{"formula": "Fe5NiGa2", "sg": "I4/mmm, No. 139", "case": "-3% biaxial strain parallel to (100)", "xc": "r²SCAN", "net spin moment [Bohr magnetons per atom]": 1.55}
{"formula": "Ag3TaSSe3", "sg": "R3m", "xc": "BLYP", "me* [m₀]": 0.43}
{"formula": "NaLiAu2F8", "sg": "C2/m", "xc": "GW (G₀W₀@r2SCAN)", "calculated direct band gap [eV]": 6.645}
{"formula": "CdHg2SnTe4", "sg": "I-4, No. 82", "xc": "PBEsol", "heat of formation [eV per atom]": -0.12}
{"formula": "LiZrPtGa", "sg": "F-43m, No. 216", "xc": "PET-OMat-S (machine-learned potential)", "GH [GPa]": 61.46, "VRH-averaged elastic modulus E [GPa]": 158.9, "C11 [GPa]": 174.8, "C12 [GPa]": 104.6, "C44 [GPa]": 89.47, "νH": 0.293}
{"formula": "GaAl3N3As", "sg": "Pm, No. 6", "case": "+1.6% strain along the [100] axis, no transverse cell relaxation", "xc": "HSE06", "E_strained − E_unstrained [meV/atom]": 3.060, "uniaxial normal stress (compression negative) [GPa]": 4.644}
{"formula": "Sc2Co2MnRuGe4", "sg": "C222, No. 21", "xc": "SCAN", "remark": "not the ground state", "density of states N(E) averaged over approximately EF ± 0.2 eV [states/eV per atom]": 0.502, "spin polarisation in the vicinity of the Fermi level [%]": 11.78, "max. atomic spin moment ms [μ_B]": 3.331}
{"formula": "AgCuAl", "sg": "P-3m1, No. 164", "xc": "r²SCAN", "volume per atom [Å3/atom]": 14.4}
{"formula": "Al2CO (aluminum monoxycarbide)", "sg": "R-3m, No. 166", "case": "pressurized to 3 GPa", "xc": "PBEsol", "volume per atom [Å3/atom]": 9.8}
{"formula": "Al5As3Sb2", "sg": "Imm2, No. 44", "case": "+2% biaxial strain parallel to (001)", "xc": "PET-MAD-S 1.6 (machine-learned potential)", "E_strained − E_unstrained [meV/atom]": 5.567, "mean in-plane normal stress in the tension-positive convention [GPa]": 1.725}
{"formula": "LaOBr", "sg": "P4/nmm", "xc": "optB88-vdW", "remark": "without LO-TO splitting", "top zone-centre optical mode [cm-1]": 438}
{"formula": "BaAu2SiTe3Se", "sg": "P1, No. 1", "case": "+0.8% [100] uniaxial strain", "xc": "GW (G₀W₀@HSE06)", "calculated bandgap energy [eV]": 1.67}
{"formula": "Co2Ni3Ag", "sg": "P4/mmm, No. 123", "case": "-1.5% biaxial strain parallel to (001)", "xc": "PBEsol", "wavenumber of the lowest-lying optical phonon at the Brillouin zone centre (negative if imaginary) [cm-1]": 87.09}
{"formula": "AlSnTe3", "sg": "P-31m, No. 162", "case": "-1% biaxial strain parallel to (0001)", "xc": "r2SCAN+rVV10", "volume per atom [Å3/atom]": 31.8}
{"formula": "SrHfN2", "sg": "P4/nmm, No. 129", "xc": "r²SCAN", "wavenumber of the lowest-lying optical phonon at the Brillouin zone centre (negative if imaginary) [cm-1]": 77.74, "mean clamped-ion dielectric constant": 5.980, "static refractive index n(0) averaged over directions": 2.445}
{"formula": "ZrTiZn4", "sg": "Pmmm", "xc": "r²SCAN", "a-axis length [Å]": 3.035, "b [Å]": 4.265, "lattice parameter c [Å]": 7.409, "calculated density [g cm⁻³]": 6.937, "nearest-neighbor distance averaged over all atoms [Å]": 2.575}
{"formula": "Cd2Zn2Se3Te", "sg": "Pm, No. 6", "xc": "LDA", "volume per atom [Å3/atom]": 26.0}
{"formula": "Sr2Mn2OTe2F2", "sg": "I4/mmm, No. 139", "case": "-1.5% strain along the [110] axis, no transverse cell relaxation", "xc": "PBEsol", "net spin moment [Bohr magnetons per atom]": 0.00}
{"formula": "MgHg2Te3", "sg": "I-4m2", "xc": "r²SCAN", "me* [m₀]": 0.05}
{"formula": "BaCdPt2In", "sg": "F222, No. 22", "xc": "r²SCAN", "wavenumber of the lowest-lying optical phonon at the Brillouin zone centre (negative if imaginary) [cm-1]": 70.72}
{"formula": "Heusler NbRu2Ga", "xc": "PET-MAD-S 1.6 (machine-learned potential)", "volume per atom [Å3/atom]": 14.7}
{"formula": "InAl3AsBi3", "sg": "Amm2, No. 38", "xc": "PBEsol+SOC", "volume per atom [Å3/atom]": 31.0}
{"formula": "WNbCSn", "sg": "P-6m2, No. 187", "xc": "MS-B86bl", "density of states N(E) averaged over approximately EF ± 0.2 eV [states/eV per atom]": 0.633}
{"formula": "CuAl2PSe2", "sg": "I-4m2, No. 119", "xc": "PBEsol", "heat of formation [eV per atom]": -0.58}